DFT results

We ran DFT (r2SCAN) on Ni8Ge2Si in C2/m and found that its formation enthalpy is -0.25 eV per atom.